1. AlIn₅P₅As (space group Pm), neutral point defect Vac_In (site 1 of 5), 24-atom supercell, elemental reference states: PET-MAD-S 1.6 (machine-learned potential) energy of formation 3.6 eV
2. Cu₉Ni₃Y (space group P-1), point defect Pd_Ni (next to 8 Cu and 2 Ni), 1 of 6 replaced: DFT (r2SCAN) length of lattice vector a 4.835 Å, unit-cell parameter b 6.330 Å, c-axis length 6.320 Å, average distance from the impurity site to the 10 nearest atoms 2.531 Å, ΔV_atom/V_atom 2.020 %
3. Pd₂RuHf₃ (space group P4/mmm), (110) surface, 9.0 Å thick: HISS computed VBM–CBM gap 0.0 eV
4. Bi₂Mn₂Ba (space group I4/mmm), (101) surface, 12.9 Å thick: hybrid DFT (HSE06) (remark: not the ground state; doubtful) work function 4.1 eV
5. TiS₃ (space group P2₁/m), point defect Ge_S (site 2 of 3), 1 of 24 replaced: r2SCAN+rVV10 computed largest Eg near the Fermi energy 0.554 eV [experiment: undoped TiS3 (P21/m): band gap 1.3 eV]
6. Ca3Zn2Si4 (space group C2/m), (010) surface, 6.1 Å film: SOGGA (remark: doubtful: the cell's symmetry or starting geometry may have kept it from a lower structure) DOS near EF (about ±0.2 eV) 0.427 states/eV per atom
7. Y₂CaAs₂ (space group P4/mbm), (100) surface, 11.6 Å thick: DFT-PBEsol computed VBM–CBM gap 0.0 eV
8. Pd, point defect Cu_Pd, 1 of 27 replaced: SevenNet-0 (machine-learned potential) energy of substitution -0.2 eV
9. SnGeSe₃ (space group P-31m), point defect Bi_Sn, 1 of 6 replaced: MACE-MPA-0 (machine-learned potential) (remark: doubtful: it includes the strain energy of another functional's geometry) energy of substitution -0.2 eV
10. MgSn3O4 (space group I4mm), sheet, 1 layer: DFT (LDA) (remark: doubtful) conduction band minimum below the vacuum level 2.7 eV
11. CuKCs₄O₂Se (space group P4/mmm), neutral point defect Cu_Se, 36-atom supercell, elemental reference states: DFT-PBEsol energy of formation 4.7 eV
12. YPt2Al (space group R-3m), neutral Pt vacancy, 32-atom cell: r2SCAN+SOC DOS near EF (about ±0.4 eV) 0.450 states/eV per atom